First-principles data

1. Sr2TiNbB8 (space group Immm): TM (remark: doubtful: it includes the strain energy of another functional's geometry) SrNbB₄–SrTiB₄ mixing energy (P6/mmm endmembers as reference) -2.410 meV per atom